Computed values

Formula	Case	Functional	Remark	Result
thermal ALD of MoSi2 on Mo/Si-terminated tetragonal MoSi2(110) from MoBr4, then SiH3N(CH3)2	doses: 10 Pa for 2 s then 100 Pa for 10 s, with 5 s purges	a mean-field microkinetic model on r2SCAN+rVV10//rev-vdW-DF2 (worse than guessing on published processes)	this model missed its lab check; growth from the precursor alone may be false; saturation is unsure, as dense layers rebuild the surface; self-limited growth, with solid C favoured; the outcome rests on a by-product's vapour pressure, which is very unsure	net number of Mo atoms deposited per unit area per cycle at 400 °C 9.3 atoms/nm²; net number of Si atoms deposited per unit area per cycle at 400 °C 19 atoms/nm²
thermal ALD of Mo on Mo(111) from MoCl4, then Si2H6	doses: 10 Pa for 2 s then 100 Pa for 10 s, with 5 s purges	a mean-field microkinetic model on r2SCAN+rVV10//rev-vdW-DF2 (worse than guessing on published processes)	this model missed its lab check; some by-products' volatility is assumed; no growth of Mo, with solid MoSi2 favoured; that may be false, as this functional puts deposition too far uphill	net number of Mo atoms deposited per unit area per cycle at 100 °C 0.00 atoms/nm²; net number of Mo atoms deposited per unit area per cycle at 200 °C 0.00 atoms/nm²